DFT results

Crystal; Symmetry; Method; Result; measured
orthorhombic Na₂ZnCl₄; Pnma; r2SCAN; "electron mass (along c) 0.45 m_e; electron mass (along b) 0.48 m_e; electron mass (along a) 0.51 m_e"; -
AgAuTe4; P2/c; r2SCAN+rVV10; "wavelength (dip in reflectance) 660 nm; reflectance (dip in reflectance) 52 %"; -
trigonal TmMgInBr₆; P3̄1c; r2SCAN+rVV10; "nearest neighbours (Mg–Br) 2.68 Å; nearest neighbours (Tm–Br) 2.75 Å; nearest neighbours (In–Br) 3.23 Å"; -
tetragonal Sc₂Pt₉Bi; P4/mmm; r2SCAN; "permittivity at 633 nm (ε1) 15; permittivity at 633 nm (ε2) 32"; -
monoclinic Na₂Ag₃OsO₆; C2/m; r2SCAN; sizes of spin moments (with spin-orbit coupling, Os) 0.30 μB; -
orthorhombic ZrTi₂Ir₂In₃; Amm2; r2SCAN; "nearest neighbours (Ti–Ir) 2.67 Å; nearest neighbours (Zr–Ir) 2.77 Å; nearest neighbours (Ir–In) 2.82 Å; nearest neighbours (In–In) 2.97 Å"; -
orthorhombic Zr₂Ag₃In₃; Pmmm; r2SCAN; mean interband ε2 from 800 to 2500 nm 28; -
tetragonal Ag₂Te; P4/nmm; HSE06; calculated band gap with spin-orbit coupling 0.00 eV; Ag2Te (P21/c): band gap = 0.06 eV